*CHC(CF₃)O → *CC(CF₃)O + *H over Rh(100) | harmonic transition-state theory on RPBE//rev-vdW-DF2 | log10 of the forward rate constant in s⁻¹ (200 °C) 6.2 | log10 of the forward rate constant in s⁻¹ (300 °C) 7.5 | log10 of the forward rate constant in s⁻¹ (400 °C) 8.4 | log10 of the backward rate constant in s⁻¹ (300 °C, per site at unit coverages) 6.9
GaP (F-43m) with Si on 3.12% of the Ga sites (7.7×10²⁰ cm⁻³), periodic array of neutral dopants, at the undoped r2SCAN lattice, no spin-orbit coupling | r2SCAN (remark: not checked against measurements) | number of free electrons per dopant 1